1. beta-Ga2O3 (C2/m), Pb on Ga's site, octahedral Ga site, charge +1: PBEsol Pb–O interatomic distance (3 closest O neighbours) 2.11 angstrom, longitudinal force constant ΦL(Pb–O) for the 3 O atoms nearest to Pb 10.0 eV/Å², distance between Pb and its 4th closest O neighbour 2.18 angstrom, Pb–O stretching force constant for the 4th nearest O atom 7.0 eV/Å², d(Pb–O) for the 5th–6th nearest O atoms 2.21 angstrom, k_stretch(Pb–O) for the 5th–6th nearest O 5.5 eV/Å²